Simulation summary

DFT (LDA) run on Ir1 Mo1 Si1 [Pnma, #62] (remark: doubtful: it includes the strain energy of another functional's geometry) finished: E_form = -0.53 eV/atom
r2SCAN+rVV10 run on Fe4 Ni1 Pt1 [P6/mmm, #191], (0001) plane strained biaxially by +2% finished: DOS within ~0.2 eV of E_F = 1.061 states/eV per atom, spin polarisation of the electronic states near the Fermi level = -75.10 %, largest local magnetic moment (spin contribution) = 2.926 μ_B
AM05 run on CdGa4O7 [C2/c] (remark: doubtful: it includes the strain energy of another functional's geometry) finished: E_form = -1.78 eV/atom
DFT-r2SCAN run on Fr2 Li1 Na1 Se2 [P-4m2, #115], uniaxial strain ∥ [100]: -1.5% finished: cell volume per atom = 32.6 Å3/atom
DFT-r2SCAN run on Mo1 Ni1 Ti2 [Fm-3m, #225] finished: E_form = -0.28 eV/atom
SevenNet-l3i5 (machine-learned potential) run on Co3Pt3NiSn [Amm2] finished: lowest zone-center optical phonon frequency (negative if imaginary) = 68.88 cm⁻¹
DFT-r2SCAN run on Mn4PAs3 [Pm] finished: DOS within ~0.2 eV of E_F = 0.494 states/eV per atom, spin polarisation of the electronic states near the Fermi level = -9.58 %, largest local magnetic moment (spin contribution) = 2.297 μ_B
DFT-PBEsol run on Ba2 Bi1 Lu1 O6 [R-3, #148] finished: E_form = -2.48 eV/atom
DFT-PBEsol run on Fe1 Ni1 Sb1 [P-62m, #189] (remark: not the ground state) finished: E_form = 0.09 eV/atom
DFT-r2SCAN run on Sr2Sc2O5 [P4/mmm] (remark: doubtful) finished: hole conductivity effective mass (directional harmonic mean) = 1.182 mₑ
DFT-HSE06 run on Hf2 O6 Pb1 Sr1 [Imm2, #44], (100) plane strained biaxially by +0.75% finished: cell parameter a = 5.758 Å, unit cell dimension b = 8.181 Å, unit cell dimension c = 5.857 Å, density ρ = 9.000 g/cm3, average nearest-neighbor distance = 2.169 Å, smallest first-neighbour distance of oxygen = 2.067 Å
PBEsol+DMFT run on As2 C1 V2 [R-3m, #166] finished: highest long-lived on-site d-electron moment in the paramagnetic (PM) phase = 0.131 μ_B, maximum instantaneous local moment of a d shell = 1.778 μ_B, mass enhancement m*/m = 1.151